DFT results

PBEsol on HSE06 geometries run on cubic BN, Si dopant on a B site, charge 0, spin 1/2, about C3v symmetry, nucleus: N with 4 B at 1.57 Å, 2.99 Å from the atom with the most spin, mean of 3 alike (remark: this charge is never the stable one; the cell is far too small for this state) finished: isotropic part of the nitrogen-14 hyperfine tensor = 17.5 MHz, ¹⁴N dipolar HFCC A_dip (A∥ = A_iso + 2A_dip) = 0.02 MHz, ¹⁴N quadrupole coupling constant e²qQ/h = 0.22 MHz, local spin population from Voronoi analysis = 0.005 electrons
PBEsol on HSE06 geometries run on w-AlN, Y dopant on an Al site next to a N-site vacancy, charge 0, spin 1/2, about Cs symmetry, nucleus: N with 4 Al at 1.92 to 1.93 Å and 1 Y at 2.85 Å, 2.85 Å from the atom with the most spin finished: isotropic part of the nitrogen-14 hyperfine tensor = 19.2 MHz, ¹⁴N dipolar HFCC A_dip (A∥ = A_iso + 2A_dip) = 2.11 MHz, ¹⁴N quadrupole coupling constant e²qQ/h = 0.36 MHz, local spin population from Voronoi analysis = 0.051 electrons
r2SCAN on HSE06 geometries run on wurtzite GaN, Li dopant on a Ga site next to the F interstitial, charge -2, spin 1/2, about Cs symmetry, nucleus: N with 4 Ga at 1.93 to 1.97 Å, 2.76 Å from the atom with the most spin (remark: in a test radical the isotropic part was over 25% off the all-electron value) finished: isotropic part of the nitrogen-14 hyperfine tensor = 14.7 MHz, ¹⁴N dipolar HFCC A_dip (A∥ = A_iso + 2A_dip) = 3.93 MHz
r2SCAN on HSE06 geometries run on sinoite (Si2N2O), B dopant on a Si site next to an O-on-N antisite, charge -1, spin 1/2, about C1 symmetry, nucleus: N with 1 B at 1.54 Å and 2 Si at 1.69 to 1.71 Å, 1.54 Å from the atom with the most spin (remark: this charge is never the stable one; in a test radical the isotropic part was over 25% off the all-electron value) finished: isotropic part of the nitrogen-14 hyperfine tensor = 55.6 MHz, ¹⁴N dipolar HFCC A_dip (A∥ = A_iso + 2A_dip) = 2.39 MHz